{"formula": "K2Zn2Mo3O12", "sg": "P21/c", "xc": "r²SCAN", "distance between the nearest molybdenum and oxygen atoms [angstrom]": 1.72, "distance between the nearest zinc and oxygen atoms [angstrom]": 2.01, "distance between the nearest potassium and oxygen atoms [angstrom]": 2.66}